First-principles data

CdTe (F-43m) with Al on 3.12% of the Cd sites (4.5×10²⁰ cm⁻³), periodic array of neutral dopants, at the undoped r2SCAN+rVV10 lattice, no spin-orbit coupling by TASK on r2SCAN geometries (remark: the same calculation in HSE06 missed its lab check; the sampled k-points may miss some valleys) => E_F − E_V 2.825 eV, shift of the absorption edge to higher energy 0.952 eV, optical m* for n-type carriers 0.403 m_0, unscreened free-carrier plasma energy 1.24 eV
indium zinc oxide (amorphous, 1 In per 2 Zn), O atom (bonded to 1 In and 3 Zn; 3.15 Å from the defect) at an O vacancy holding one H (charge +1; as H on metal; the missing O was bonded to 1 In and 3 Zn; nearest metals Zn at 1.9 Å, Zn at 1.9 Å, In at 2.4 Å, Zn at 2.8 Å and In at 3.0 Å) by LAK on r2SCAN geometries (remark: such values missed their lab check; a learned potential made the glass; includes a lasting rearrangement of the glass) => nuclear quadrupole coupling constant C_Q of ¹⁷O 2.67 MHz
m-HfO2, aluminum–scandium complex (Al_Hf–Sc_Hf), charge -1, spin 1/2, about C1 symmetry, nucleus: Al with 6 O at 1.84 to 2.18 Å, part of the defect, 1.87 Å from the atom with the most spin by HSE06 hybrid DFT (remark: this charge is never the stable one) => e²qQ/h of ²⁷Al -4.33 MHz, η_Q 0.31, Voronoi spin population of the atom -0.005 electrons, l = 0 projected spin population in the atom's PAW sphere -0.002 electrons, spin-up minus spin-down p occupation in the atom's PAW sphere -0.003 electrons, d-orbital spin population in the atom's PAW sphere -0.001 electrons
Pca2₁ ZrO2 with 6.25% Ga on cation sites, compensated by vacancies on 1.56% of O sites, epitaxially strained to the (001) plane of the polar phase at +3% biaxial strain, in its own lowest-energy orientation, single Zr30Ga2O63 SQS by r2SCAN meta-GGA (remark: not checked against measurements) => shortest cell edge in the pseudocubic setting 4.978 Å, median of the three pseudocubic lattice parameters 5.214 Å, max(a_pc, b_pc, c_pc) 5.439 Å